Computed values

## PtAl2 on top of AlGaAs2(001)
r2SCAN results
γ_int: 0.88 J m⁻²